Calculated properties

When CH3 adspecies on the Al termination of CuAl2(001) (theta phase) is calculated with rev-vdW-DF2, the shortest bond from adsorbate C to surface Al is 2.00 Å and the C-H bond length within the adsorbate is 1.10 Å. When CHCHC on the Al/Sc-terminated (111) surface of Al3Sc is calculated with rev-vdW-DF2, the shortest bond from adsorbate C to surface Al is 1.98 Å, the shortest bond from adsorbate C to surface Sc is 2.25 Å, the longest C-C bond length within the adsorbate is 1.42 Å and the C-H bond length within the adsorbate is 1.10 Å. When ring fragment cyclo[C(CH2CH3)CH2CH2CHCH] adsorbed on the Al-terminated RuAl(100) facet is calculated with rev-vdW-DF2, the shortest bond from adsorbate C to surface Al is 2.09 Å and the longest C-C bond length within the adsorbate is 1.55 Å. When chain-C6 adsorbed on Al-terminated Al3Ti(110) (chain-C6: a chain of bare carbon atoms) is calculated with rev-vdW-DF2, the shortest bond from adsorbate C to surface Al is 1.93 Å, the shortest bond from adsorbate C to surface Ti is 2.28 Å and the longest C-C bond length within the adsorbate is 1.54 Å. When CH2CHN adsorbed on Al/Ni-terminated NiAl(110) is calculated with rev-vdW-DF2, the shortest bond from adsorbate C to surface Al is 2.05 Å, the shortest bond from adsorbate C to surface Ni is 2.20 Å, the shortest bond from adsorbate N to surface Al is 1.86 Å, the shortest bond from adsorbate N to surface Ni is 1.96 Å, the C-H bond length within the adsorbate is 1.10 Å and the C-C bond length within the adsorbate is 1.48 Å. We ran rev-vdW-DF2 on CH2 on the Al/Rh-terminated (110) surface of RhAl and found that its shortest bond from adsorbate C to surface Al is 2.13 Å, its shortest bond from adsorbate C to surface Rh is 2.16 Å and its longest C-H bond length within the adsorbate is 1.12 Å. When CH3C(CH2)(CH3)N adsorbed on Al-terminated Al3Ta(110) is calculated with rev-vdW-DF2, the shortest bond from adsorbate C to surface Al is 2.06 Å, the shortest bond from adsorbate N to surface Al is 1.88 Å, the shortest bond from adsorbate N to surface Ta is 2.35 Å, the longest C-C bond length within the adsorbate is 1.56 Å and the C-N bond length within the adsorbate is 1.52 Å.